1. Si(100)-(2×1) surface with one NH2 and one H per dimer (all NH2 on the same side of the dimer row), etch step (*Si)2(*SiH)Si(NH2) + HCl(g) → (*Si)2(*SiH)SiCl + NH3(g) (HCl replacing NH2), 1.18 nm² slab model: r²SCAN+rVV10 change in the cell's outward dipole (after the step, with any gaseous product gone, from the surface before the step) -0.15 e Å
2. F/Si0.5Ge0.5(100)-(2×1) at a coverage of one F on each dimer atom, etch step (*GeF)(*Si)2SiF + HF(g) → (*Si)2SiF2 + *GeHF (HF breaking the Si-Ge dimer bond), 1.22 nm² surface cell, reaction at Si breaking its 2.47 Å bond, initial-state bond distances 1.60 Å (F), 2.35 Å (Si), 2.36 Å (Si) and 2.47 Å (Ge): r²SCAN+rVV10 (remark: one random arrangement of the alloy) change in the cell's outward dipole (at the transition state, from the surface before the step) 0.23 e Å, Hirshfeld charge of the reacting Ge atom (at the transition state) 0.12 e, Hirshfeld charge of the reacting Si atom (at the transition state) 0.27 e, Hirshfeld charge of the reacting F atom (at the transition state) -0.02 e, Hirshfeld charge of the reacting H atom (at the transition state) 0.15 e, change in the cell's outward dipole (with the products adsorbed, from the surface before the step) 0.22 e Å
3. H-capped 4H-SiC(000-1), neutral S atom on C's site, lateral cell size 0.98 nm²: r²SCAN+rVV10 (remark: a state is metallic, and so sensitive to the k-mesh) change in the cell's outward dipole (with S in the top atomic layer, without that site's H, from the slab with S in the fifth atomic layer) 0.21 e Å
4. Ge(100)-2×1 with the dangling bond of every dimer atom saturated by one H, etch step (*Ge)2GeF2 + HF(g) → (*Ge)GeF3 + *GeH (HF breaking the Ge-Ge back bond; once the site has reacted with 1 HF), 1.28 nm² slab model: r²SCAN+rVV10 change in the cell's outward dipole (at the transition state, from the surface before the step) -0.11 e Å, Hirshfeld charge of the reacting F atom (at the transition state) -0.13 e, Hirshfeld charge of the reacting H atom (at the transition state) 0.04 e, change in the cell's outward dipole (with the products adsorbed, from the surface before the step) -0.14 e Å
5. α-cristobalite SiO2 cut along the (101) plane and hydroxylated to 4.9 Q³ Si–OH groups per nm², etch step (*NH)(*O)2SiF + CH3F(g) → (*NH)(*O)SiF2 + *OCH3 (CH3F breaking the Si-O back bond; NH in place of one of the site's O neighbours), 1.63 nm² slab model: r²SCAN+rVV10 change in the cell's outward dipole (with the products adsorbed, from the surface before the step) 0.11 e Å
6. unterminated a-InGaZnO4 slab, etch step *ZnCl + HCl(g) → *ZnCl-Cl + H (on 1 O) (HCl splitting its H-Cl bond; once the site has reacted with 1 HCl), at a site with one Zn that starts bonded to O at 1.96, O at 1.97, O at 2.05 and Cl at 2.30 Å, 1.16 nm² cell: r²SCAN+rVV10 (remark: one patch of a glass that a learned potential made; the reference surface relaxed to a lower form) change in the cell's outward dipole (with the products adsorbed, from the surface before the step) -0.11 e Å
7. clean (110) GaP, reaction InCl(g) → InCl* (adsorption of a growth species), lateral cell size 1.25 nm²: r²SCAN+rVV10 change in the cell's outward dipole (with the molecule adsorbed, from the slab before adsorption) -0.33 e Å
8. GaN(10-10) with coadsorbed OH (one on each surface Ga) and H (one on each surface N), etch step *Ga + *OH + HBr(g) → *Ga-Br + H2O(g) (HBr turning OH into H2O), 0.99 nm² slab model: r²SCAN+rVV10 change in the cell's outward dipole (after the step, with any gaseous product gone, from the surface before the step) -0.14 e Å
9. H-covered Si(001)-2×1, strained by +1.5% in its plane, neutral Sn atom on Si's site, 2.44 nm² cell: r²SCAN+rVV10 change in the cell's outward dipole (with Sn in the sixth atomic layer, from the slab with Sn in the ninth atomic layer) 0.00 e Å
10. monolayer MoS2, with one top S in 16 missing, etch step HF(g) → F (on 1 Mo) + H (on 2 Mo) (HF splitting its H-F bond, starting over Mo and S), 1.40 nm² slab model: r²SCAN+rVV10 change in the cell's outward dipole (at the transition state, from the surface before the step) -0.05 e Å, change in the cell's outward dipole (with the products adsorbed, from the surface before the step) -0.07 e Å
11. Al-adatom (2 × 2) structure of the clean AlN(0001) surface, reaction Al(CH3)3(g) → Al(CH3)2* + CH3* (dissociative adsorption; Al(CH3)2 goes to the Al rest atom and CH3 to the Al adatom) at an adatom and the nearest rest atom (bare Al and bare Al), lateral cell size 1.00 nm²: r²SCAN+rVV10 change in the cell's outward dipole (with the products adsorbed, from the surface before the step) -0.06 e Å
12. clean Si(001)-2×1, strained by +3.0% in its plane, reaction Sb (adatom) + Si (top layer) → Sb (top layer) + Si (adatom) (incorporation of an adatom), lateral cell size 2.51 nm²: r²SCAN+rVV10 (remark: a bare dimer is flat rather than buckled in some state; on this stretched face a flat dimer may be lower) change in the cell's outward dipole (with Sb in the top layer, and the Si atom that it displaced as an adatom nearby, from the slab with Sb as an adatom) -0.04 e Å
13. β-Si3N4(0001) with a mixed termination of 6.0 NH2 nm⁻² and 6.0 NH nm⁻², etch step (*N)SnF3 + HF(g) → *NH + SnF4(g) (HF breaking the last Sn-N back bond; once the site has reacted with 2 HF; Sn in place of the reacting Si atom; the site also has a dative bond to *NH; the site also has a dative bond to *NH2), 1.50 nm² slab model: r²SCAN+rVV10 change in the cell's outward dipole (after the step, with any gaseous product gone, from the surface before the step) 0.67 e Å
14. 4H-SiC(0001) surface with each topmost Si atom terminated by one H atom, etch step (*C)SiH3 + H(g) → *C• + SiH4(g) (H• breaking the last Si-C back bond, from the Si side; once the site has reacted with 2 H2), 0.98 nm² slab model: r²SCAN+rVV10 (remark: on the hexagonally stacked one of this polytype's two terraces; other bonds change too) change in the cell's outward dipole (at the transition state, from the surface before the step) 0.01 e Å
15. bare monoclinic HfO2(-111), reaction AlMe3 → AlMe2* + Me* (dissociative adsorption), lateral cell size 1.31 nm²: r²SCAN+rVV10 change in the cell's outward dipole (with the products adsorbed, from the surface before the step) -0.14 e Å